formula & symmetry & case & method & distance between Mg and its 4 nearest P neighbours [Å] & Mg–P stretching force constant for the 4 nearest P neighbors [eV/Å²] & distance between Mg and its 6 nearest Al neighbours [Å] & Mg–Al stretching force constant for the 6 nearest Al neighbors [eV/Å²] \\
\hline
zinc-blende AlP & F$\bar{4}$3m, #216 & magnesium interstitial (Mg$_{\mathrm{i}}$), in the q = +2 charge state & DFT (r2SCAN) & 2.42 & 5.4 & 2.88 & 2.3 \\